According to optB88-vdW//rev-vdW-DF2, atomic N on CO-precovered Ir(111) (7.8 CO/nm²) (1.03 nm² of surface per periodic cell) (remark: the same calculation in rev-vdW-DF2 missed its lab check on clean surfaces) has a formation energy (against NH3(g) and H2(g)) of 0.91 eV and a change in adsorption energy from the clean surface (positive if weaker) of 0.39 eV.